DFT results

Crystal  Space group  Method  Result
NiPS  P21/c  r²SCAN  elastic constant (C44) 6.0 GPa; elastic constant (C55) 54.0 GPa; elastic constant (C66) 62.3 GPa; elastic constant (C15) -1.7 GPa; elastic constant (C25) -4.1 GPa; elastic constant (C35) -10.3 GPa
Ba2PtNpO6  C2/m  r²SCAN  mean electron effective mass 2.00 m_e
SrCuNiF6  C2  r2SCAN+U  nearest neighbours (Cu–F) 1.94 Å; nearest neighbours (Ni–F) 1.97 Å; nearest neighbours (Sr–F) 2.40 Å
Rb2Cu3NpF12  C2, #5  r2SCAN+U+rVV10  mean Bader charge (Rb) 0.93 e; mean Bader charge (Cu) 1.45 e; mean Bader charge (Np) 2.77 e; mean Bader charge (F) -0.75 e